Calculated properties

When Fe incorporated on the Zn sublattice (Fe_Zn) (next to 2 S and 2 Se) in Mg3Zn3S2Se4 in P-4m2 (dopant: Fe, 16.7%) is calculated with LAK, the net spin magnetisation per cell is 4 μ_B and the max. atomic spin moment m_s is 3.448 μ_B.
When cesium nickel chloride in P63/mmc is calculated with HSE06 hybrid DFT, the net magnetization is 0.40 μ_B/atom.
We ran PW91 on C2Si(11-20) in P3m1 (5.9-Å-thick slab) and found that its electron affinity (EA) is 4.74 eV.
We ran PET-OMAD-S (machine-learned potential) on RuIr in P-6m2 and found that its enthalpy of formation is -0.02 eV per atom.
We ran DFT (PBEsol) on CoCuAl2 in Pmn21 and found that its electronic DOS in a window of about ±0.2 eV centered on the Fermi energy is 0.470 states/eV per atom.
When the (110) surface of YScN2 in P4/mmm (11.7 Å film) is calculated with HSE03, the theoretical band gap is 0.78 eV.
We ran DFT (PBE) on FeB-type TiSi in Pnma and found that its enthalpy of formation is -0.77 eV per atom. Experimentally, it has a formation enthalpy of -39.2 kcal/mol (298 K).
We ran DFT (PBEsol) on Ce2BiO2 in I4/mmm and found that its net magnetization is 0.21 μ_B/atom.
When In substituting for Sn in AgCu2Sn in Pmn21 (1 in 8) is calculated with PET-OMat-S (machine-learned potential), the substitution energy is -0.05 eV.
When W3Ge2Si4 in I4/mmm is calculated with WC, the electronic DOS in a window of about ±0.4 eV centered on the Fermi energy is 0.197 states/eV per atom.
When TaNbC in P3m1 is calculated with DFT (PBEsol), the softest optical mode frequency at q = 0 (negative if unstable) is 149.9 cm^-1.
We ran revPBE on MnP-type nickel monosilicide(001) (5.5-Å-thick slab) (remark: doubtful: it includes the strain energy of another functional's geometry) and found that its γ_surf is 1.96 J/m2.
When the (100) surface of RuB2 in Pmmn (5.7 Å film) is calculated with DFT-LDA, the electronic DOS in a window of about ±0.2 eV centered on the Fermi energy is 0.372 states/eV per atom.
We ran DFT (PBE) on a neutral Y-on-Sc antisite in Y2Sc2InN5 in C2/m (30-atom cell, from the pure elements) and found that its formation energy E_f is 0.42 eV.
When WMo2ReS8 in Pmm2 is calculated with rev-vdW-DF2, the electronic DOS in a window of about ±0.4 eV centered on the Fermi energy is 0.253 states/eV per atom.
When neutral La on the Y site (La_Y) (site 1 of 2) in LaY3P4 in I4/mmm (supercell size: 32 atoms) is calculated with DFT (PBE), the average outward displacement of the defect's nearest neighbors is 0.062 Å and the maximum change in position of a host atom is 0.075 Å.
When Bi incorporated on the S sublattice (Bi_S) in TiPtS2Se2 in P-3m1 (1/8 substitution) is calculated with MS2, the electronic DOS in a window of about ±0.4 eV centered on the Fermi energy is 0.311 states/eV per atom.
We ran r2SCAN meta-GGA on the (100) surface of Sc2In2AlN5 in C2/m (9.1 Å film) and found that its γ_surf is 2.75 J/m2.
When a neutral Ti-on-Ta antisite in TaTiSe4 in P-6m2 (24-atom cell, from the pure elements) is calculated with PET-OMat-S (machine-learned potential) (remark: doubtful: it includes the strain energy of another functional's geometry), the formation energy E_f is -0.47 eV.
When FeB-type titanium monoboride(010) (4.6-Å-thick slab) is calculated with DFT (PBE) (remark: doubtful: it includes the strain energy of another functional's geometry), the γ_surf is 3.12 J/m2.
When the neutral Hf vacancy (V_Hf) (site 1 of 2) in Hf3ZrO8 in Amm2 (supercell size: 24 atoms) is calculated with PBE0@PBE, the theoretical largest gap near E_F is 3.365 eV, the theoretical ε(lowest unoccupied) − ε(highest occupied) is 2.117 eV, the net spin magnetisation per cell is 4 μ_B and the max. atomic spin moment m_s is 0.414 μ_B.
We ran HSE06 hybrid DFT on anatase-type tin dioxide(001) in I41/amd (20.8-Å-thick slab) (remark: doubtful: the step to a band edge, which was taken from another method's bands, may not hold here) and found that its theoretical smallest direct gap is 1.375 eV. In the lab, SnO2 (P42/mnm) shows a band gap of 3.6 eV (n-type).
When Mg4SiGe in P4/mmm is calculated with HSE06 hybrid DFT, the theoretical band gap is 0.46 eV.
When cubic aluminum phosphide is calculated with DFT-LDA, the theoretical band gap is 1.45 eV. In experiments on it, the band gap is 2.49 eV (300 K, indirect).